{"formula": "rhombohedral MgCdAlIn3S8", "sg": "R3m", "xc": "WC", "remark": "doubtful: it includes the strain energy of another functional's geometry", "mixing energy relative to MgCdIn4S8 and MgCdAl4S8 in the F-43m structure [meV/atom]": 10.24}